{"formula": "Ba2InZrO5F", "sg": "P4mm", "xc": "HSE06", "computed band gap [eV]": 3.80}